Simulation summary

PBEsol predicts that TiCoSi (titanium cobalt silicide) (Pnma) (biaxially strained by -2.4% in the (001) plane, cell otherwise fixed) has an average DOS within approximately ±0.4 eV of the Fermi level of 0.747 states/eV per atom, a strain-induced change in total energy of 21.75 meV atom⁻¹ and a ⟨σ_∥⟩ (tension positive) of -11.81 GPa.

TASK predicts that Co6TiSi4 (P-6m2) has an average DOS within approximately ±0.4 eV of the Fermi level of 0.656 states/eV per atom.

rev-vdW-DF2 gives TaB2F8 (C2/m) an average DOS within approximately ±0.4 eV of the Fermi level of 0.597 states/eV per atom.

PBEsol gives Ag2Sn3Pb (Pn-3m) (on the lattice of Cu2Sn3Pb) (remark: doubtful) an average DOS within approximately ±0.4 eV of the Fermi level of 0.520 states/eV per atom.

TM predicts that Au3AlSbP (P2_1/m) has an average DOS within approximately ±0.4 eV of the Fermi level of 0.358 states/eV per atom.

PBEsol gives Nb2V2PdIn (Cmm2) (-2.4% uniaxial strain along [010], other dimensions held) an average DOS within approximately ±0.4 eV of the Fermi level of 0.807 states/eV per atom, a strain-induced change in total energy of 9.008 meV atom⁻¹ and a uniaxial tensile stress (negative in compression) of -7.287 GPa.

HSE06 gives La2Cu2O5 (Pbam) an average DOS within approximately ±0.4 eV of the Fermi level of 0.175 states/eV per atom.

HSE06 predicts that Mo5Ge3 (molybdenum germanide) (I4/mcm) ([100], [001] shear strain component = +2.25%) has an average DOS within approximately ±0.4 eV of the Fermi level of 0.482 states/eV per atom, a strain-induced change in total energy of 2.314 meV atom⁻¹ and a stress in shear of 2.222 GPa.